Simulation summary

## FeCo4 (C2/m), (001) surface, 15.8 Å film
PBEsol results
net moment: 1.81 μB/atom

## Pd₅CdAs (P4/mmm, No. 123), Pb_As, 1 in 4
r2SCAN results
remark: doubtful
density of states within about 0.4 eV of the Fermi level: 0.381 states/eV per atom